## ordered Ga0.5Al0.5N (space group R-3m, No. 166), +4.5% shear deformation between [0001] and [1-100]
r²SCAN results
energy difference ΔE with respect to the unstrained lattice: 8.781 meV/atom
shear stress τ: 7.071 GPa